{"formula": "wurtzite lithium fluoride", "case": "(11-20) biaxial strain, ε = -2%", "xc": "DFT (PBEsol)", "static dielectric constant ε_0": 4.4, "measured": "unstrained LiF (Fm-3m): static permittivity 8.81"}
{"formula": "silicon carbide", "sg": "P3m1, trigonal", "xc": "GFN1-xTB (tight binding)", "CBM effective mass [mₑ]": 0.60, "measured": "SiC (phase not stated): electron mass 0.6 m_e"}
{"formula": "HfSnSi2O8", "sg": "I-4m2, tetragonal", "case": "(110) biaxial strain, ε = +3%", "xc": "DFT (PBE)", "perpendicular strain ε_⊥ along the (110) normal [%]": -3.451}
{"formula": "Na4MnTe2Cl2", "sg": "I4/mmm, tetragonal", "xc": "SevenNet-l3i5 (machine-learned potential)", "remark": "not the ground state", "heat of formation [eV atom⁻¹]": -1.05}
{"formula": "MgAg2In", "sg": "Fm-3m, cubic", "xc": "PET-OMat-S (machine-learned potential)", "lowest optical phonon frequency at Γ (imaginary shown as negative) [cm⁻¹]": 78.72}
{"formula": "Zr2CN", "sg": "P4/mmm", "case": "+1.5% biaxial strain in the (100) plane", "xc": "PBEsol+SOC", "average DOS within approximately ±0.2 eV of the Fermi level [states/eV per atom]": 0.259, "average Fermi velocity [10⁵ m/s]": 7.920}
{"formula": "Al4PAs2Sb", "sg": "Pmm2", "case": "+2.4% uniaxial strain along [100]", "xc": "GW (G0W0 from PBE)", "computed band gap [eV]": 1.43}
{"formula": "TaWGeSi3", "sg": "Amm2, orthorhombic", "xc": "DFT-LDA", "average DOS within approximately ±0.2 eV of the Fermi level [states/eV per atom]": 0.248}
{"formula": "Zr6Fe7Zn16", "sg": "Fm-3m, cubic", "xc": "DFT (PBE)", "heat of formation [eV atom⁻¹]": -0.10}
{"formula": "Ti2Sn2S5Se3", "sg": "Pm, monoclinic", "case": "[100] axis strained uniaxially by -1.6%", "xc": "DFT-LDA", "average DOS within approximately ±0.4 eV of the Fermi level [states/eV per atom]": 0.299}
{"formula": "zinc-blende AlP", "sg": "F-43m", "xc": "PET-OMat-S (machine-learned potential)", "volume per atom [A^3/atom]": 20.9}
{"formula": "W4MoN5", "sg": "P-6m2, hexagonal", "case": "+2% biaxial strain parallel to (0001), zero out-of-plane strain", "xc": "DFT (PBE)", "average DOS within approximately ±0.2 eV of the Fermi level [states/eV per atom]": 0.564, "energy relative to the unstrained structure [meV per atom]": 20.16, "average in-plane normal stress (+ tensile, − compressive) [GPa]": 14.71}